[DFT (r2SCAN)] MnPd3Te4 [P-3m1]: crystal density = 8.27 g/cm3, signed distance to the hull of all other phases (positive above) = 56 meV/atom, crystal binding energy relative to isolated atoms = 3.45 eV atom⁻¹, total DOS at the Fermi energy = 0.53 per eV per atom
[r2SCAN+rVV10] Cs2CuInCl6 [Fm-3m]: crystal density = 4.18 g/cm3, crystal binding energy relative to isolated atoms = 3.34 eV atom⁻¹